Calculated properties

formula  case  functional  remark  result
amorphous SiO2 with 4.1 OH per nm²  reaction O-H* + Si(OMe)4 → O-Si(OMe)3* + MeOH (first ligand exchange), 1.45 nm² cell  transition-state theory on r²SCAN+rVV10  this method missed its lab check on barriers; a higher saddle may lie on the way; one patch of a glass that a learned potential made  lg(k/s⁻¹), adsorbed state → TS, at 100 °C -2.4; lg(k/s⁻¹), adsorbed state → TS, at 200 °C 0.7; lg(k/s⁻¹), adsorbed state → TS, at 300 °C 2.7; lg(k/s⁻¹), adsorbed state → TS, at 400 °C 4.1
H-covered Si(001)-2×1, strained by −3.0% in its plane  reaction H* + H* → H2(g) (recombinative desorption) at the two atoms of one dimer (Si-H and Si-H), 2.22 nm² cell  transition-state theory on ωB97M-V//r²SCAN+rVV10  r2SCAN+rVV10 missed its lab check on barriers  log10 of the rate constant in s⁻¹ at 400 °C -8.0; log10 of the rate constant in s⁻¹ at 600 °C -3.1; log10 of the rate constant in s⁻¹ at 800 °C 0.0; log10 of the rate constant in s⁻¹ at 1000 °C 2.2
hydroxylated m-HfO2(001) (7.6 bridging OH nm⁻²)  reaction O-H* + (O)2HfCl2* → (O)3HfCl* + HCl (later ligand exchange; following O-H* + HfCl4 → O-HfCl3* + HCl and then O-H* + O-HfCl3* → (O)2HfCl2* + HCl; the grafted Hf is bonded to three O of the surface; one surface proton has also moved), 1.06 nm² cell  transition-state theory on RPBE//r²SCAN+rVV10  r2SCAN+rVV10 missed its lab check on barriers; may be largely strain; the products lie above the transition state; the saddle may be that of another motion  log10 of the rate constant in s⁻¹ at 100 °C 4.3; log10 of the rate constant in s⁻¹ at 200 °C 6.4; log10 of the rate constant in s⁻¹ at 300 °C 7.7; log10 of the rate constant in s⁻¹ at 400 °C 8.7
(2×1) phase of H-covered Si(001)  reaction GeH2(g) + H* → GeH3* (insertion in a surface bond) at a surface Ge atom next to Ge, 2.36 nm² cell  transition-state theory on ωB97M-V//r²SCAN+rVV10 with a CCSD(T) cluster correction  not checked against measurements  lg(k/s⁻¹), adsorbed state → TS, at 400 °C 11.1; lg(k/s⁻¹), adsorbed state → TS, at 600 °C 11.6; lg(k/s⁻¹), adsorbed state → TS, at 800 °C 11.9; lg(k/s⁻¹), adsorbed state → TS, at 1000 °C 12.1
AlF3 in amorphous form  ligand transfer F* + AlCl(CH3)2 → CH3* + AlFCl(CH3), which hands CH3 to a top Al atom (originally bonded to 5 F), 1.39 nm² cell  transition-state theory on ωB97M-V//r²SCAN+rVV10  r2SCAN+rVV10 missed its lab check on barriers; a higher saddle may lie on the way; one site of one small amorphous model; the barrier may be largely the molecule's release from another site; the products lie above the transition state  log10 of the rate coefficient in s⁻¹ for crossing the activation barrier from the adsorbed state, 150 °C -2.6; log10 of the rate coefficient in s⁻¹ for crossing the activation barrier from the adsorbed state, 250 °C 0.3; log10 of the rate coefficient in s⁻¹ for crossing the activation barrier from the adsorbed state, 350 °C 2.3
hydroxylated monoclinic ZrO2(-111), with 4.5 bridging OH per nm²  reaction O-H* + O-HfCl3* → (O)2HfCl2* + HCl (later ligand exchange; following O-H* + HfCl4 → O-HfCl3* + HCl; the grafted Hf is bonded to two O and one OH of the surface), 1.33 nm² cell  transition-state theory on ωB97M-V//r²SCAN+rVV10  r2SCAN+rVV10 missed its lab check on barriers; the products lie above the transition state; the saddle may be that of another motion  log10 of the rate constant in s⁻¹ at 100 °C -8.1; log10 of the rate constant in s⁻¹ at 200 °C -3.5; log10 of the rate constant in s⁻¹ at 300 °C -0.5; log10 of the rate constant in s⁻¹ at 400 °C 1.6
O-covered Ru(0001) (1.0 O atoms per nm² on the terrace)  etch step *RuO2 + *O → RuO3(g) (the Ru is an adatom, and takes O from the terrace), 1.01 nm² cell  transition-state theory on rev-vdW-DF2//r²SCAN+rVV10  not checked against measurements; a higher saddle may lie on the way; its electronic state is in doubt; the products lie above the transition state  log10 of the rate constant for crossing the barrier (in s⁻¹) at 25 °C -5.7; log10 of the rate constant for crossing the barrier (in s⁻¹) at 250 °C 2.4; log10 of the rate constant for crossing the barrier (in s⁻¹) at 600 °C 6.7
clean strained-Si (001) surface (2×1, −3.0% in-plane strain)  reaction In (adatom) + Si (top layer) → In (top layer) + Si (adatom) (an adatom's exchange into the top layer), 2.22 nm² cell  transition-state theory on rev-vdW-DF2//r²SCAN+rVV10  not checked against measurements  log10 of the rate constant in s⁻¹ at 400 °C 2.4; log10 of the rate constant in s⁻¹ at 600 °C 4.9; log10 of the rate constant in s⁻¹ at 800 °C 6.5; log10 of the rate constant in s⁻¹ at 1000 °C 7.6